First-principles data

tetragonal Ni4CaSb2 (space group I4/mcm) by PBEsol -> C33 249.4 GPa, C44 44.94 GPa, Poisson's ratio (Voigt–Reuss–Hill average) 0.375, longitudinal sound velocity v_l (polycrystalline) 4.756 km s⁻¹, shear sound speed (polycrystalline) 2.126 km s⁻¹, Debye temperature (elastic) 283.8 K
gamma-Ni, W substitutional, site fraction 1/27 by PBEsol+SOC (remark: doubtful) -> density of states N(E) averaged over approximately E_F ± 0.4 eV 1.477 states/eV per atom, total spin magnetic moment of the cell 11.43 Bohr magnetons
rhombohedral CuRuCa2O6 (space group R3) by HSE06 (remark: doubtful) -> net magnetization 0.10 μB/atom
triclinic BaI4 (space group P-1), (100) slab, slab thickness = 17.2 Å by r2SCAN+D3(BJ)-ATM -> conduction band minimum below the vacuum level 4.46 eV
orthorhombic Au2RbPSe4 (space group I222), (010) slab, slab thickness = 4.0 Å by PET-OMAD-S (machine-learned potential) -> surface energy σ 0.11 J/m^2
trigonal Zn6IrBa2 (space group P-3m1) by OFR2 -> density of states N(E) averaged over approximately E_F ± 0.4 eV 0.537 states/eV per atom
tetragonal Rh3Cr (space group I4/mmm), (100) slab, slab thickness = 3.7 Å by PBEsol+DMFT -> maximum long-time d-shell magnetic moment in the paramagnetic phase 1.278 Bohr magnetons, largest instantaneous d-shell moment m_inst 2.428 Bohr magnetons, quasi-particle mass in units of the bare band mass 1.641
tetragonal In2Pd (space group I4/mcm), neutral In-site vacancy, 24-site supercell, μ_In at the In-rich limit by HSE06 (remark: doubtful: it includes the strain energy of another functional's geometry) -> E_f 1.19 eV
monoclinic ReMoTaSe6 (space group Cm) by rVV10 (remark: without LO-TO splitting) -> highest Γ-point phonon frequency 307 1/cm
Cs2NaAuF6 (space group I4/mmm), S substituting for F (6-fold site), 1 in 18 by HSE06 -> calculated width of the largest electronic gap close to E_F 2.311 eV, calculated ε(lowest unoccupied) − ε(highest occupied) 1.858 eV, total spin magnetic moment of the cell 1 Bohr magnetons, highest spin magnetic moment among all atomic sites 0.518 Bohr magnetons
NiPd2Pt2Fe4, film with its surfaces parallel to the (100) planes, ~11 Å thick, indexed on the ordered crystal's axes, outermost Pd replaced by Co by r²SCAN -> work function Φ 4.43 eV
Zr2Pd2Cu2GaAl (space group P-4m2), neutral Pd-on-Cu antisite, 32-atom cell, from the pure elements by PBEsol -> E_f -0.71 eV
tetragonal ordered LaAg2In0.5Ga1.5 (space group P-4m2), Si incorporated on the In sublattice, site fraction 1/4 by r2SCAN+SOC -> density of states N(E) averaged over approximately E_F ± 0.4 eV 0.537 states/eV per atom
Cd4AlZn7S12 (space group P3m1), middle pair by PBEsol (remark: doubtful: the reference from which the result counts may be unsound) -> energy of the pair relative to the two isolated defects 0.138 eV
orthorhombic CrMo4W4 (space group Fmmm), (100) slab, slab thickness = 8.8 Å by HSE06 (remark: doubtful) -> density of states N(E) averaged over approximately E_F ± 0.2 eV 0.641 states/eV per atom
cubic Pd2Si (space group Fm-3m), Ga incorporated on the Si sublattice, site fraction 1/8 by revTPSS (remark: doubtful: it includes the strain energy of another functional's geometry) -> energy of substitution 0.18 eV
rhombohedral CoIr3 (space group R-3m), (11-20) slab, slab thickness = 5.4 Å by PBEsol -> mean nearest-neighbour distance 2.456 angstrom, film thickness t from the outermost nuclear positions 3.782 angstrom, closest atom–atom distance 2.413 angstrom
tetragonal Co4MnGe6 (space group I-42m), Sn incorporated on the Ge sublattice (4-fold site), site fraction 1/18 by r²SCAN -> density of states N(E) averaged over approximately E_F ± 0.4 eV 0.343 states/eV per atom, near-E_F spin polarization -9.89 %, total spin magnetic moment of the cell 15.01 Bohr magnetons, highest spin magnetic moment among all atomic sites 4.405 Bohr magnetons
PbSnSe2 (space group R3m), sheet, 1 layer by HSE06 -> calculated lowest direct band-gap energy E_dir 1.497 eV
tetragonal ScCeSi (space group I4/mmm), (001) slab, slab thickness = 7.8 Å by MACE-MPA-0 (machine-learned potential) -> surface energy σ 0.67 J/m^2
orthorhombic CuPd2La2 (space group Immm) by PET-OMat-S (machine-learned potential) -> wavenumber of the lowest-lying optical phonon at the Brillouin zone centre (negative if imaginary) 73.45 1/cm
monoclinic V4Ta3HfC8 (space group Pm), W incorporated on the vanadium sublattice (site 2 of 4), site fraction 1/8 by OFR2 (remark: doubtful: it includes the strain energy of another functional's geometry) -> energy of substitution 1.20 eV
tetragonal SnInAu2Ba (space group I-4m2), (100) slab, slab thickness = 4.6 Å by HSEsol (remark: doubtful: it includes the strain energy of another functional's geometry) -> surface energy σ 0.76 J/m^2
tetragonal RuSr2LiO6 (space group I4/m), (100) slab, slab thickness = 10.9 Å by PBEsol -> work function Φ 5.82 eV
orthorhombic Ir3MoTi2Si3 (space group Amm2) by PBEsol -> density of states N(E) averaged over approximately E_F ± 0.4 eV 0.732 states/eV per atom
triclinic MgP4 (space group P-1), Pb incorporated on the P sublattice (4-fold site), site fraction 1/24 by PBEsol (remark: doubtful) -> total spin magnetic moment of the cell 0.491 Bohr magnetons, highest spin magnetic moment among all atomic sites 0.077 Bohr magnetons
tetragonal K2RbTeH (space group P4/mmm), Br incorporated on the Te sublattice, site fraction 1/8 by mBEEF -> total spin magnetic moment of the cell 1 Bohr magnetons, highest spin magnetic moment among all atomic sites 0.029 Bohr magnetons
SrRhCoSi2 (space group I-4m2), (100) surface, 6.0 Å film by LDA (VWN) (remark: doubtful: it includes the strain energy of another functional's geometry) -> surface energy σ 1.72 J/m^2
HfZr2TiN4 (space group C2/m), (010) surface, 7.9 Å film by SOGGA (remark: doubtful: it includes the strain energy of another functional's geometry) -> surface energy σ 3.04 J/m^2
K3Ir2O6 (space group R-3), neutral Ir vacancy (site 1 of 3), 44-atom cell by TM (remark: doubtful: differences from other cells or methods may come from unequal k-meshes, smearings or other settings) -> highest spin magnetic moment among all atomic sites 1.192 Bohr magnetons
Rb2ZrCl4Br2 (space group C2/m), (010) surface, 7.2 Å film by rev-vdW-DF2 (remark: doubtful: it includes the strain energy of another functional's geometry) -> surface energy σ 0.15 J/m^2
delta-MoN (space group P63mc), Ge incorporated on the Mo sublattice (site 1 of 2), site fraction 1/16 by r2SCAN+SOC -> density of states N(E) averaged over approximately E_F ± 0.4 eV 0.434 states/eV per atom